DFT (PBE) gives Si$_\text{Hf}^{0}$ in HfSiC$_2$ (R3m, no. 160) (28-atom cell) a calculated widest gap in the density of states around E$_F$ of 1.300 eV and a calculated occupied-unoccupied gap of 1.300 eV. MACE-MPA-0 (machine-learned potential) gives Hf3VN4 (Cmmm) an E$_{form}$ of -1.61 eV per atom. PBE+D3(BJ) gives InGaN2 (Cm) an E$_{form}$ of -0.35 eV per atom. revPBE predicts that a zincblende GaP(1 1 0) slab (F-43m, no. 216) (11.7 Å film) has an electron affinity (EA) of 4.01 eV. When it is measured, the electron affinity is 3.45 eV (single crystal, (110) face, cleaved surface, approximate preliminary value, photoemission). DFT (PBE) gives Al$_2$GaIn$_2$P$_5$ (Cm, no. 8) a volume per atom of 22.9 Å3/atom. rev-vdW-DF2 predicts that an InLuLi$_2$(1 1 0) slab (Fm-3m, no. 225) (9.6 Å film) has an electron work function of 3.36 eV. HSE03 gives a SnZrSr$_2$O$_6$(1 0 0) slab (P4/mbm, no. 127) (5.8 Å film) a calculated smallest valence-to-conduction band gap at the same k-point of 4.042 eV. DFT (PBEsol) gives As$_\text{i}^{0}$ in CuPt-ordered GaAs$_{0.5}$Sb$_{0.5}$ (28-atom cell) a mean density of states in a window of roughly ±0.4 eV centred on E$_F$ of 0.124 states/eV per atom. HSE06@PBE gives a β-Y$_2$Si$_2$O$_7$(1 1 0) slab (C2/m, no. 12) (16.3 Å film) a VBM depth below vacuum of 7.64 eV. PET-OMAD-S (machine-learned potential) gives Ta$_\text{Nb}^{0}$ (site 2 of 2) in ordered Ta$_{0.5}$Nb$_{0.5}$N (Cm, no. 8) (24-atom cell, from the pure elements) an E$_f$ of -0.02 eV. LAK gives the (10-10) surface of wurtzite AlN (P63mc) (10.8 Å film) an electron affinity (EA) of 2.75 eV. Measurements on AlN (P63mc) find an electron affinity of 1.9 eV. HSEsol predicts that a (101) surface slab of Bi$_2$O$_2$Te (about 8 Å thick (on the ordered crystal's own axes), with Sb for the outermost Bi) has a VBM depth below vacuum of 5.20 eV. HSE06@PBE predicts that Al6As5P (Cm) has a calculated band gap E$_g$ of 2.14 eV. SevenNet-l3i5+D3(BJ) (machine-learned potential) gives Si substituting for Al in InAlBi2 (P-4m2) (1 in 8) a substitutional energy of 0.50 eV. revPBE predicts that a (1 1 0)-oriented surface of hafnon (HfSiO$_4$) (11.6 Å film) has an electron affinity (EA) of 2.94 eV. DFT-LDA gives a (110) film of InSb (about 9 Å thick, with As for the outermost Sb) a VBM depth below vacuum of 4.98 eV.